DFT results

- Ga$_2$NAs (space group P3m1), neutral As vacancy (V$_{As}$), 36-atom cell: GGA-PBEsol electronic DOS in a window of about ±0.4 eV centered on the Fermi energy 0.139 states/eV per atom
- Ni$_2$Al$_5$ intermetallic (space group C2/m), neutral Al vacancy (V$_{Al}$) (next to 8 Al and 5 Ni), 28-atom cell: optB88-vdW electronic DOS in a window of about ±0.4 eV centered on the Fermi energy 0.360 states/eV per atom
- copper manganese antimonide CuMnSb (space group I$\bar{4}$m2), neutral Mn vacancy (V$_{Mn}$), 24-atom cell: r2SCAN meta-GGA electronic DOS in a window of about ±0.4 eV centered on the Fermi energy 0.254 states/eV per atom, spin polarisation near the Fermi level 6.45 %, M$_{tot}$ per cell 4.303 μ_B, max. atomic spin moment m$_s$ 4.106 μ_B
- InBP$_2$ (space group R3m), neutral antisite B on the P sublattice (B$_{P}$) (4-fold site), 28-atom cell: r2SCAN meta-GGA electronic DOS in a window of about ±0.4 eV centered on the Fermi energy 0.151 states/eV per atom
- WSiC$_2$ (space group P3m1), neutral C vacancy (V$_{C}$) (next to 4 Si), under -0.5% of biaxial strain in the (0001) plane (on the ordered crystal's own axes), 32-atom cell: PW91 electronic DOS in a window of about ±0.4 eV centered on the Fermi energy 0.363 states/eV per atom
- Ti$_2$NbAl$_9$ intermetallic (space group C2/m): r2SCAN meta-GGA electronic DOS in a window of about ±0.4 eV centered on the Fermi energy 0.329 states/eV per atom
- tantalum titanium carbide Ta$_3$TiC$_4$ (space group Cmmm), neutral antisite Ti on the Ta sublattice (Ti$_{Ta}$) (site 2 of 2), 32-atom cell: r2SCAN meta-GGA electronic DOS in a window of about ±0.4 eV centered on the Fermi energy 0.299 states/eV per atom
- hafnium tantalum carbide HfTaC$_2$ (space group R$\bar{3}$m), Cl at the C position (Cl$_{C}$), 1 in 14: GGA-PBE electronic DOS in a window of about ±0.4 eV centered on the Fermi energy 0.253 states/eV per atom